Cu8Ga2Si [C2/m]; DFT-r2SCAN; bulk modulus 151 GPa
Sr2H2IBr [P4mm]; r²SCAN+rVV10; energy above the convex hull 6 meV/atom; atomization energy per atom 3.42 eV atom⁻¹; D_calc 4.50 g/cm^3; heat of formation with spin-orbit effects included -1.499 eV atom⁻¹
NpCoGe [P-1], 237Np Mössbauer spectrum; DFT-r2SCAN; Np IS vs. NpAl2 4 mm/s
Rb3CaMg2Br9 [P-3m1]; r²SCAN+rVV10; formation energy from the elements -1.9 eV atom⁻¹